{"formula": "CsKCd2Sb2", "sg": "P-3m1", "case": "(11-20) surface, 9.6 Å film", "xc": "HISS", "calculated smallest direct gap [eV]": 1.576}
{"formula": "Ge2Sb2Se5", "sg": "P-3m1", "xc": "r2SCAN", "hole mass (harmonic mean over directions) [m_e]": 0.191}
{"formula": "In4Ga3AlP8", "sg": "Pm", "case": "neutral phosphorus vacancy (site 4 of 8), 32-atom cell, from the pure elements", "xc": "MACE-MPA-0+D3(BJ) (machine-learned potential)", "formation energy [eV]": 2.03}
{"formula": "NiZrF6", "sg": "R-3", "case": "neutral zirconium vacancy, 32-atom cell, from the pure elements", "xc": "r2SCAN", "remark": "doubtful: two programs disagree under PBEsol", "formation energy [eV]": 19.81}
{"formula": "AuSn", "sg": "Pnma", "xc": "r2SCAN", "formation energy [eV/atom]": -0.10, "experiment": "AuSn (NiAs type, P63/mmc): formation enthalpy = -30.1 kJ/mol (298 K)"}
{"formula": "BaAuGe", "sg": "P6_3/mmc", "case": "barium-site rubidium, 25% Rb", "xc": "HISS", "density of states within about 0.4 eV of the Fermi level [states/eV per atom]": 0.612}
{"formula": "Ge6SSeTe4", "sg": "Pm", "case": "germanium-site gallium (next to 1 S and 5 Te), 1 in 24", "xc": "PBEsol", "substitution energy [eV]": -0.15}
{"formula": "CaLaAsSe", "sg": "R3m", "case": "(11-20) surface, 8.6 Å film", "xc": "BEEF-vdW", "calculated band gap [eV]": 1.02}
{"formula": "YNi2Ga", "sg": "P6_3/mmc", "xc": "HSE06", "remark": "doubtful: it includes the strain energy of another functional's geometry", "formation energy [eV/atom]": -0.60}
{"formula": "NbIr2Rh", "sg": "P4/mmm", "xc": "PBEsol", "density of states within about 0.4 eV of the Fermi level [states/eV per atom]": 0.465, "shear modulus (Hill average) [GPa]": 202.7, "Young's modulus (Hill average) [GPa]": 503.4, "elastic constant C11 [GPa]": 533.4, "elastic constant C12 [GPa]": 210.9, "elastic constant C13 [GPa]": 229.3}
{"formula": "HfVGe", "sg": "P4/nmm", "xc": "r2SCAN+SOC", "remark": "doubtful: it includes the strain energy of another functional's geometry", "formation energy [eV/atom]": -0.70}
{"formula": "ordered Ba0.5Sr0.5Mg2", "sg": "F-43m", "case": "neutral magnesium vacancy, 24-atom cell, from the pure elements", "xc": "r2SCAN", "formation energy [eV]": 0.98}
{"formula": "Co2NiAgAl4", "sg": "C2/m", "case": "cobalt-site iridium, 1 in 8", "xc": "BLYP", "density of states within about 0.4 eV of the Fermi level [states/eV per atom]": 0.449}
{"formula": "BiTeSe4", "sg": "P-1", "case": "bismuth-site lead, 1 in 6", "xc": "rVV10", "density of states within about 0.4 eV of the Fermi level [states/eV per atom]": 0.567}
{"formula": "(010) Ti2ZnGe3 surface", "sg": "Amm2", "case": "9.1 Å film", "xc": "r2SCAN", "surface energy [J/m2]": 1.93}
{"formula": "ZrMo3C2N2", "sg": "C2/m", "xc": "PET-OMat-S (machine-learned potential)", "volume [Å³/atom]": 11.0}
{"formula": "VFePt2", "sg": "Pmmn", "xc": "PBEsol", "remark": "doubtful", "lowest optical phonon at the zone centre (negative if imaginary) [cm⁻¹]": 95.28}
{"formula": "A15 Ta3Sn", "xc": "vdW-DF-cx", "remark": "doubtful: the average over energy may be far from the value at the Fermi level itself, and can even change the other way", "density of states within about 0.4 eV of the Fermi level [states/eV per atom]": 1.022}
{"formula": "Bi2Si3O9", "sg": "P63/m", "case": "Fe substituting for Si, 1 in 6", "xc": "vdW-DF2", "calculated gap between filled and empty levels [eV]": 0.498}
{"formula": "(0001) Sc4Ir2Rh surface", "sg": "R-3m", "case": "7.3 Å film", "xc": "HSE06", "density of states within about 0.2 eV of the Fermi level [states/eV per atom]": 0.528}
{"formula": "TiHf2TaSe8", "sg": "C2/m", "case": "Te substituting for Se (next to 1 Hf and 2 Ta), 1 in 24", "xc": "HISS", "density of states within about 0.4 eV of the Fermi level [states/eV per atom]": 0.260}
{"formula": "(100) BaSrRu2O6 surface", "sg": "I-42m", "case": "8.3 Å film", "xc": "HSE06", "largest spin moment on one atom [μB]": 1.173}
{"formula": "Bi2Te3-type In2Te3", "sg": "R-3m", "case": "indium-site phosphorus, 1 in 14", "xc": "rVV10", "remark": "doubtful: it relaxed to a cell whose proportions differ from the given one's by over 8%", "substitution energy [eV]": 0.97}
{"formula": "WMoS3Se", "case": "selenium-site bromine in a sheet, 1 in 6", "xc": "rev-vdW-DF2", "remark": "doubtful: it includes the strain energy of another functional's geometry", "substitution energy [eV]": 1.20}
{"formula": "(001) CoNi4 surface", "sg": "I4/m", "case": "5.2 Å film", "xc": "r2SCAN", "density of states within about 0.2 eV of the Fermi level [states/eV per atom]": 1.144, "spin polarisation near the Fermi level [%]": -75.22, "largest spin moment on one atom [μB]": 2.161}
{"formula": "Ru3CuAl4", "sg": "P4/mmm", "xc": "SCAN+rVV10", "density of states within about 0.4 eV of the Fermi level [states/eV per atom]": 0.382}
{"formula": "BaRhPtIn2", "sg": "P4/nmm", "case": "(100) surface, 7.0 Å film", "xc": "optB88-vdW", "work function [eV]": 3.36}
{"formula": "Ti2InN", "sg": "P6_3/mmc", "case": "indium-site beryllium, 1 in 8", "xc": "PBEsol+U+SOC", "density of states within about 0.4 eV of the Fermi level [states/eV per atom]": 0.498}
{"formula": "Fe7Ir", "sg": "P4/mmm", "case": "In substituting for Ir, 1 in 4", "xc": "TM", "density of states within about 0.4 eV of the Fermi level [states/eV per atom]": 0.788, "spin polarisation near the Fermi level [%]": -1.28, "net spin moment of the cell [μB]": 72.39, "largest spin moment on one atom [μB]": 2.616}
{"formula": "MgScAu2", "sg": "P6_3/mmc", "xc": "PET-OMAD-S (machine-learned potential)", "elastic constant C44 [GPa]": 28.89, "Poisson's ratio (Hill average)": 0.333, "longitudinal speed of sound in a polycrystal [km/s]": 3.925, "transverse speed of sound in a polycrystal [km/s]": 1.962, "elastic Debye temperature [K]": 246.3}
{"formula": "SrIrZn2", "sg": "R-3m", "xc": "SevenNet-0 (machine-learned potential)", "formation energy [eV/atom]": -0.30}
{"formula": "MgCd3Se2Te2", "sg": "P3m1", "case": "neutral tellurium vacancy (site 3 of 4), 48-atom cell", "xc": "r2SCAN", "mean outward shift of the defect site's first shell of neighbours [Å]": -0.413, "largest shift of a host atom [Å]": 0.431}